Computed values

At the DFT (PBEsol) level, Al3PAs2 (Pmm2) shows a formation energy per atom of -0.5 eV per atom. At the HSE06+D3 level, GeH (R-3m) (remark: doubtful: it relaxed to a cell whose proportions differ from the given one's by over 8%) shows a calculated band gap E_g of 1.8 eV.